## PdNiSi₂(100) surface in Pmn2₁, d_slab = 5.1 Å
PBE results
remark: doubtful: it includes the strain energy of another functional's geometry
surface energy: 1.49 J/m2

## ordered Zr₀.₅Ti₀.₅Si(010) surface in Pmc2₁, d_slab = 10.3 Å
PBEsol results
surface energy: 2.53 J/m2

## In(0001) surface in P6₃/mmc, d_slab = 19.4 Å
revPBE results
remark: doubtful: it includes the strain energy of another functional's geometry
surface energy: 0.27 J/m2
experiment: In (I4/mmm): mean surface energy = 0.63 J/m² (generally measured just below melting point)

## anti-CdI2-type Ti₂O(11-20) surface, d_slab = 7.4 Å
PBE results
remark: doubtful: it includes the strain energy of another functional's geometry
surface energy: 2.14 J/m2

## MnP-type ZrTe(010) surface, d_slab = 7.6 Å
PBE results
surface energy: 0.88 J/m2

## CoPd(110) surface in Pmmm, d_slab = 6.4 Å
PET-OMat-S (machine-learned potential) results
surface energy: 1.52 J/m2

## rock-salt PbTe in Fm-3m, (001) surface, 16.1 Å film
LDA results
remark: doubtful: it includes the strain energy of another functional's geometry
surface energy: 0.35 J/m2

## TaW(100) surface in Cmmm, d_slab = 6.5 Å
MACE-MPA-0 (machine-learned potential) results
surface energy: 3.36 J/m2

## B1 AlN(110) surface, d_slab = 22.9 Å
MEAM (force field) results
surface energy: 2.70 J/m2

## CsCl-type YCu(110) surface, d_slab = 7.3 Å
PET-OMat-S (machine-learned potential) results
surface energy: 0.96 J/m2

## YTiGe(100) surface in P4/nmm, d_slab = 8.0 Å
revPBE results
remark: doubtful: it includes the strain energy of another functional's geometry
surface energy: 1.54 J/m2

## hcp Co(0001) surface, d_slab = 18.1 Å
LDA results
remark: doubtful: it includes the strain energy of another functional's geometry
surface energy: 3.06 J/m2
experiment: Co (β (HCP), P63/mmc): mean surface energy = 2.1 J/m²

## WGeSi(100) surface in I4mm, d_slab = 4.9 Å
PBEsol results
surface energy: 2.42 J/m2

## MgCuSn(110) surface in F-43m, d_slab = 10.9 Å
PBEsol results
surface energy: 1.00 J/m2

## GaAl₂P₃(11-20) surface in P3m1, d_slab = 5.8 Å
PET-MAD-S 1.6+D3(BJ) (machine-learned potential) results
surface energy: 1.17 J/m2

## Cu₂O(111) surface in Pn-3m, d_slab = 7.3 Å
rigid-ion Morse (force field) results
surface energy: 0.73 J/m2

## ordered NiS₀.₅Se₀.₅(11-20) surface in P-6m2, d_slab = 7.1 Å
PET-OMat-S (machine-learned potential) results
surface energy: 0.25 J/m2

## MnS(001) surface in Fm-3m, d_slab = 14.9 Å
PBE results
remark: not the ground state; doubtful: it includes the strain energy of another functional's geometry
surface energy: 0.21 J/m2

## PdZnAl₄(11-20) surface in R-3m, d_slab = 8.3 Å
PBEsol results
surface energy: 1.30 J/m2

## ordered InP₀.₅As₀.₅(110) surface in I-42d, d_slab = 8.4 Å
MACE-MPA-0 (machine-learned potential) results
surface energy: 0.51 J/m2

## Sn₂Si₃C₂Ge₃(11-20) surface in R3m, d_slab = 7.4 Å
vdW-DF-C09 results
remark: doubtful: it includes the strain energy of another functional's geometry
surface energy: 0.76 J/m2

## WMoC in P3m1, (11-20) surface, 4.5 Å film
PET-OMAD-S (machine-learned potential) results
surface energy: 3.42 J/m2

## KO3Cl phase II in R3m, (11-20) surface, 8.6 Å film
PBEsol results
surface energy: 0.13 J/m2

## In₂Bi(11-20) surface in P6₃/mmc, d_slab = 11.0 Å
LDA results
remark: doubtful: it includes the strain energy of another functional's geometry
surface energy: 0.50 J/m2

## ordered Ta₀.₅Nb₀.₅N(11-20) surface in P-6m2, d_slab = 8.9 Å
PBE results
remark: doubtful: it includes the strain energy of another functional's geometry
surface energy: 2.80 J/m2

## bronze-phase TiO₂(001) surface, d_slab = 12.5 Å
PBEsol results
surface energy: 0.56 J/m2
experiment: TiO2 (rutile, P42/mnm): mean surface energy = 2.2 J/m² (anhydrous surface)

## TaWC₂(010) surface in C2/m, d_slab = 7.8 Å
PBE results
remark: doubtful: it includes the strain energy of another functional's geometry
surface energy: 2.91 J/m2

## WRuO₄(100) surface in Cmmm, d_slab = 13.5 Å
PBEsol results
surface energy: 1.43 J/m2

## zircon-type LuPO₄(110) surface, d_slab = 4.8 Å
PBEsol results
surface energy: 0.99 J/m2

## orthorhombic tridymite (SiO₂) in C222₁, (110) slab, d_slab = 13.2 Å
PBEsol results
remark: doubtful: it includes the strain energy of another functional's geometry
surface energy: 1.87 J/m2
experiment: SiO2 (amorphous): mean surface energy = 0.259 J/m² (296 K, heat of solution)

## tetragonal scheelite BiVO₄(001) surface, d_slab = 8.8 Å
PET-MAD-S 1.6 (machine-learned potential) results
surface energy: 0.48 J/m2

## ZnSnO₃(001) surface in C2/m, d_slab = 7.6 Å
SevenNet-l3i5 (machine-learned potential) results
surface energy: 0.78 J/m2